GGA-PBEsol predicts that AlTaO₄ (aluminum orthotantalate) (P-4m2, No. 115) has a formation energy per atom of -2.8 eV atom⁻¹.
GGA-PBE gives Fe₃Y₂SiGe₄ (C2/c, No. 15) a formation energy per atom of -0.5 eV atom⁻¹.